DFT results

According to HISS, RbBrF2 (P63/mmc) has an elastic stiffness constant C44 of -0.28 GPa.
At the PBEsol level, RhIn2 (I4/mcm) shows an elastic stiffness constant C44 of 48.45 GPa, an orientationally averaged unscreened plasma frequency of 6.625 eV, an intraband plasma energy for polarisation parallel to the basal plane of 7.257 eV, a Drude plasma energy ħω_p along the c axis of 5.135 eV, a ρ × λ (directional average) of 9.391 10⁻¹⁶ Ω m² and a ρ_0λ within the basal plane of 7.954 10⁻¹⁶ Ω m².
According to HSE06, TaPtCuZn (F-43m) has an elastic stiffness constant C44 of 102.0 GPa and a Voigt-Reuss-Hill Poisson ratio ν_VRH of 0.399.
According to PET-OMAD-S (machine-learned potential), ScAlN2 (P-3m1) has an elastic stiffness constant C44 of 152.3 GPa, a Voigt-Reuss-Hill Poisson ratio ν_VRH of 0.200, a polycrystalline longitudinal sound velocity of 10.15 km/s, a S-wave velocity of the polycrystalline material of 6.221 km/s and a θ_D from the mean sound velocity of 958.2 K.
At the PET-OMAD-S (machine-learned potential) level, InGa4As5 (I-4) shows an elastic stiffness constant C44 of 43.77 GPa, a Voigt-Reuss-Hill Poisson ratio ν_VRH of 0.270, a Vickers hardness (empirical model) of 5.001 GPa, a polycrystalline longitudinal sound velocity of 4.418 km/s, a S-wave velocity of the polycrystalline material of 2.482 km/s and a θ_D from the mean sound velocity of 286.1 K.
At the MACE-MPA-0 (machine-learned potential) level, CsSnSbBr6 (P312) shows an elastic stiffness constant C44 of 2.62 GPa, a Voigt-Reuss-Hill Poisson ratio ν_VRH of 0.357, a polycrystalline longitudinal sound velocity of 1.885 km/s, a S-wave velocity of the polycrystalline material of 0.888 km/s and a θ_D from the mean sound velocity of 82.70 K.
At the PET-OMAD-S (machine-learned potential) level, Zn2ScPd3 (P4/mmm) shows an elastic stiffness constant C44 of 57.29 GPa and a Voigt-Reuss-Hill Poisson ratio ν_VRH of 0.390.
According to PET-OMat-S (machine-learned potential), LaCuP2 (I-4m2) has an elastic stiffness constant C44 of 68.61 GPa, a Voigt-Reuss-Hill Poisson ratio ν_VRH of 0.221, a polycrystalline longitudinal sound velocity of 5.401 km/s, a S-wave velocity of the polycrystalline material of 3.232 km/s and a θ_D from the mean sound velocity of 395.9 K.
According to PET-MAD-S 1.6 (machine-learned potential), Cd3Zn2S4Te (R3m) has an elastic stiffness constant C44 of 16.09 GPa, a Voigt-Reuss-Hill Poisson ratio ν_VRH of 0.352, a polycrystalline longitudinal sound velocity of 4.175 km/s, a S-wave velocity of the polycrystalline material of 1.996 km/s and a θ_D from the mean sound velocity of 229.4 K.
At the PET-OMat-S (machine-learned potential) level, Na2YInI6 (R3) shows an elastic stiffness constant C44 of 5.59 GPa, a Voigt-Reuss-Hill Poisson ratio ν_VRH of 0.330, a polycrystalline longitudinal sound velocity of 2.168 km/s, a S-wave velocity of the polycrystalline material of 1.093 km/s and a θ_D from the mean sound velocity of 104.3 K.
At the PBEsol level, Rb2CaBr2I2 (I4/mmm) shows an elastic stiffness constant C44 of 3.21 GPa, a highest zone-center phonon frequency of the computed cell of 228.1 cm-1, a Voigt-Reuss-Hill Poisson ratio ν_VRH of 0.308, a polycrystalline longitudinal sound velocity of 2.562 km/s, a S-wave velocity of the polycrystalline material of 1.349 km/s and a θ_D from the mean sound velocity of 130.5 K.
According to rVV10, W2HfMoS8 (P3m1) has an elastic stiffness constant C44 of 10.00 GPa and a Voigt-Reuss-Hill Poisson ratio ν_VRH of 0.272.
At the PET-OMAD-S+D3(BJ) (machine-learned potential) level, KNaZn2P2 (P-3m1) shows an elastic stiffness constant C44 of 22.52 GPa, a Voigt-Reuss-Hill Poisson ratio ν_VRH of 0.208, a polycrystalline longitudinal sound velocity of 4.857 km/s, a S-wave velocity of the polycrystalline material of 2.947 km/s and a θ_D from the mean sound velocity of 355.6 K.
At the PET-OMat-S (machine-learned potential) level, Ca2PtGaN (P4/mmm) shows an elastic stiffness constant C44 of 38.27 GPa, a Voigt-Reuss-Hill Poisson ratio ν_VRH of 0.344, a polycrystalline longitudinal sound velocity of 3.824 km/s, a S-wave velocity of the polycrystalline material of 1.864 km/s and a θ_D from the mean sound velocity of 230.3 K.
According to SevenNet-l3i5 (machine-learned potential), VMo3Ga2C2 (P3m1) has an elastic stiffness constant C44 of 68.75 GPa, a Voigt-Reuss-Hill Poisson ratio ν_VRH of 0.359, a polycrystalline longitudinal sound velocity of 5.750 km/s, a S-wave velocity of the polycrystalline material of 2.699 km/s and a θ_D from the mean sound velocity of 383.0 K.
At the PBEsol level, CuHg2GaSe4 (I-4) shows an elastic stiffness constant C44 of 29.33 GPa, a Voigt-Reuss-Hill Poisson ratio ν_VRH of 0.345, a polycrystalline longitudinal sound velocity of 3.513 km/s, a S-wave velocity of the polycrystalline material of 1.708 km/s and a θ_D from the mean sound velocity of 195.7 K.
At the LDA+SOC level, Fr2KYI6 (Fm-3m) shows an elastic stiffness constant C44 of 0.63 GPa and a Voigt-Reuss-Hill Poisson ratio ν_VRH of 0.380.
At the PET-MAD-S 1.6 (machine-learned potential) level, Au2InGaO4 (P-6m2) shows an elastic stiffness constant C44 of 20.15 GPa, a Voigt-Reuss-Hill Poisson ratio ν_VRH of 0.378, a polycrystalline longitudinal sound velocity of 4.500 km/s, a S-wave velocity of the polycrystalline material of 1.996 km/s and a θ_D from the mean sound velocity of 282.4 K.
According to MACE-MPA-0 (machine-learned potential), PdNi2Zn (P4/mmm) has an elastic stiffness constant C44 of 89.39 GPa, a Voigt-Reuss-Hill Poisson ratio ν_VRH of 0.320, a polycrystalline longitudinal sound velocity of 4.960 km/s, a S-wave velocity of the polycrystalline material of 2.554 km/s and a θ_D from the mean sound velocity of 364.6 K.
According to MACE-MPA-0 (machine-learned potential), NaCu4P3 (R-3m) has an elastic stiffness constant C44 of 25.85 GPa, a Voigt-Reuss-Hill Poisson ratio ν_VRH of 0.315, a polycrystalline longitudinal sound velocity of 4.729 km/s, a S-wave velocity of the polycrystalline material of 2.456 km/s and a θ_D from the mean sound velocity of 320.7 K.
At the PET-OMAD-S (machine-learned potential) level, In3Al3P5As (P3m1) shows an elastic stiffness constant C44 of 28.38 GPa, a Voigt-Reuss-Hill Poisson ratio ν_VRH of 0.299, a Vickers hardness (empirical model) of 4.988 GPa, a polycrystalline longitudinal sound velocity of 5.432 km/s, a S-wave velocity of the polycrystalline material of 2.910 km/s and a θ_D from the mean sound velocity of 339.1 K.
According to PBEsol, Cd2MgS2Te (P3m1) has an elastic stiffness constant C44 of 12.19 GPa, a Voigt-Reuss-Hill Poisson ratio ν_VRH of 0.360, a polycrystalline longitudinal sound velocity of 3.954 km/s, a S-wave velocity of the polycrystalline material of 1.849 km/s and a θ_D from the mean sound velocity of 206.6 K.
At the PET-OMat-S (machine-learned potential) level, Lu2NS (P63/mmc) shows an elastic stiffness constant C44 of 90.73 GPa, a Voigt-Reuss-Hill Poisson ratio ν_VRH of 0.217, a polycrystalline longitudinal sound velocity of 4.864 km/s, a S-wave velocity of the polycrystalline material of 2.922 km/s and a θ_D from the mean sound velocity of 378.4 K.
According to LDA, Rh3Ga (Pm-3m) has an elastic stiffness constant C44 of 117.9 GPa and a Voigt-Reuss-Hill Poisson ratio ν_VRH of 0.384.